Calculated properties

Crystal & Case & Theory & Remark & ²⁷Al Fermi contact coupling A$_{iso}$ [MHz] & b(²⁷Al) = (A$_∥$ − A$_{iso}$)/2 [MHz] \\
\hline
AlN (aluminum nitride) & B–vacancy complex ($\mathrm{B_{Al}}$–$\mathrm{Vac_{N}}$), charge 0, spin 1/2, about Cs symmetry, nucleus: Al with 3 N at 1.90 to 1.92 Å, 3.34 Å from the atom with the most spin, mean of 2 alike & DD-PBE0 on HSE06 geometries & the isotropic part lacks core polarization & 4.89 & 2.90 \\